First-principles data

HSE predicts that Al$_{3}$InSb$_{4}$ (#215) has a calculated smallest direct band-gap energy E$_{g}$,dir of 1.50 eV and a bandgap calculated with spin–orbit coupling (SOC) of 1.27 eV. r²SCAN gives Hf5Ga3 (P63/mcm) (remark: the magnetic order is undecided) a largest site-resolved magnetic moment of 0.14 μB, a J$_{s}$ of 0.05 T, an absolute DOS spin polarization at E$_{F}$ of 1 % and an energy by which FM order is favored over the best competing order of 2 meV per magnetic atom. QSGW gives GeI$_{2}$Y$_{2}$ (#166) a QSGW direct band gap of 1.14 eV. r2SCAN+rVV10 predicts that a (110)-oriented surface of Ag$_{2}$Bi$_{2}$Sr (#129) has a WF of 3.97 eV. r²SCAN predicts that the (010) surface of Zr6RuO (Pmc21) has a WF of 3.45 eV. r²SCAN gives a (130)-oriented surface of Al$_{2}$MgO$_{4}$ (#63) a valence band maximum below the vacuum level of 5.85 eV. r²SCAN gives AlInSb$_{2}$ (#115) an E$_{form}$ of -0.25 eV atom⁻¹. the study of adsorption in HSE06 (starting from r2SCAN's structures) gives a (10$\bar{1}$0)-oriented surface of Hf$_{3}$InN$_{2}$ (#194) a hybrid-DFT (HSE06) adsorption energy for *H of -0.75 eV, a hybrid-DFT (HSE06) adsorption energy for *N of -1.51 eV and a hydrogen adsorption energy minus nitrogen adsorption energy with the HSE06 hybrid functional of 0.76 eV.